First-principles data

Task: estimate the rev-vdW-DF2 on r2SCAN+rVV10 geometries result for the reaction S-S + HBr → S-Br + H-S of one molecule with one S-S bond in GeS2 (amorphous) (at one 2.06 Å bond picked as typical, with the attacked S bonded to 2 S, and the leaving S to 1 S and 1 Ge at an angle of 96° to the bond) (remark: barely checked against measurements; a learned potential made the glass; probably about 0.2 eV too low, to judge by coupled cluster on molecules).
Answer: energy of the activated complex relative to the free gas and the bare glass 1.12 eV and barrier height from the molecule's lowest-energy configuration adjacent to the bond 1.21 eV

Task: estimate the PBE0-D3(BJ) on r2SCAN+rVV10 geometries result for the reaction Sr-O + NH3 → Sr-NH2 + H-O of one molecule with one Sr-O bond in amorphous SrTiO3 (at one 2.5 Å bond picked as typical, with the attacked Sr bonded to 8 O, and the leaving O to 1 Ti and 3 Sr at angles of 94°, 106° and 114° to the bond) (remark: barely checked against measurements; a learned potential made the glass; other bonds change too; probably about 0.2 eV too low, to judge by coupled cluster on molecules; the search is unsure in glasses with a metal).
Answer: energy of the activated complex relative to the free gas and the bare glass 1.51 eV and barrier height from the molecule's lowest-energy configuration adjacent to the bond 0.74 eV